compound  symmetry  case  method  remark  result
wurtzite AlN  P63mc  interstitial H, charge -1, no free-carrier scattering, averaged over directions  PBEsol (partly with r2SCAN force constants) + T-matrix and Boltzmann transport  the same calculation in r2SCAN missed its lab check on dopants that give free carriers; the defect's scattering is probably a little low  lattice thermal conductivity at 300 K (1e17 defects/cm³) 313 W/(m K); lattice thermal conductivity at 300 K (1e18 defects/cm³) 311 W/(m K); lattice thermal conductivity at 300 K (1e19 defects/cm³) 302 W/(m K); lattice thermal conductivity at 300 K (1e20 defects/cm³) 239 W/(m K); lattice thermal conductivity at 300 K (1e21 defects/cm³) 111 W/(m K)
HNEtMe adsorbed on bare Ir(111)  -  molecular adsorption, coverage 0.98 nm⁻²  r2SCAN+rVV10  -  deformation energy of the surface 0.11 eV; deformation energy of the adsorbate 0.14 eV; interaction energy of the deformed adsorbate and surface -2.00 eV; nonlocal dispersion term of the adsorption energy -0.52 eV
interstitial H in amorphous In-Zn oxide (In:Zn = 2:1)  -  168-atom sample no. 6, Fermi level at the conduction band minimum, against ½H2  r²SCAN  a learned potential made the glass; not checked against measurements; the trap may ionise in a larger cell; includes a lasting rearrangement of the glass  formation energy at the most stable site (charge -1, as a hydroxyl beside two trapped electrons) 0.67 eV
layered hexagonal phase of AlN with a gadolinium cation fraction of 16.7%, constrained to stay flat  -  in-plane lattice fixed to that of wurtzite (0001) at -1% biaxial strain, one Al40Gd8N48 special quasirandom structure  HSE06 on r2SCAN+rVV10 geometries  not checked against measurements  energy relative to the wurtzite film 486.9 meV per formula unit
B at the Mo Σ3 (111) symmetric tilt GB with [1-10] tilt axis (bcc)  -  most stable site, solute coverage of 1 atom per 0.69 nm²  r²SCAN  -  shortest B-Mo distance from the solute 2.13 Å; Bader charge of the B solute -0.86 e; Voronoi volume of the B solute 12.1 Å³
gas-phase ligand-exchange reaction MoF6 + Si2H6 → MoHF5 + SiH3SiH2F  -  -  ωB97X-D3(BJ)  -  Mo-H distance (new bond in the first product) 1.65 Å; Mo-H Mayer bond order (new bond in the first product) 0.92; Hirshfeld charge on the Mo in the first product 1.06 e; Si-F distance (new bond in the second product) 1.61 Å; Si-F Mayer bond order (new bond in the second product) 1.06; Hirshfeld charge on the Si at the reaction site in the second product 0.33 e
gas-phase dissociative electron attachment e⁻ + Ge(iPr)Cl3 → Ge(iPr)Cl2 + Cl⁻  -  -  B2GP-PLYP-D3(BJ)//ωB97X-D3(BJ)  not checked against measurements  thermochemical threshold energy at 0 K 0.49 eV
α-cristobalite SiO2(101) slab with single (Q3) silanols at a coverage of 4.9 nm⁻²  -  Sn atom (in C6H18N3O3Sn; bonded to 3 N, and to O of the surface) of the adsorbed product of the step O-Sn(NMe2)3* + O3 → O-Sn(NMe2)2(NMeCH2-OOOH)* (earlier: Sn(NMe2)4 binds at O-H and loses NMe2 as HNMe2), surface coverage 0.61 nm⁻²  r2SCAN+rVV10  the product may have lower forms  shortest bond length Sn-N 2.04 Å; longest bond length Sn-N 2.05 Å; bond length Sn-O (to the surface) 1.95 Å; height above the adsorbate-free surface's top heavy atom 1.6 Å